Simulation summary

compound; space group; method; slope of ln(magnetic moment) vs. ln(volume); K [GPa]
monoclinic ScW₂Mn₉; C2, no. 5; r²SCAN; 1.48; 90.4